Simulation summary

Crystal, Space group, Method, Volume per atom [Å3/atom]
Ba2Si2TeO8, P4bm, r2SCAN meta-GGA, 16.2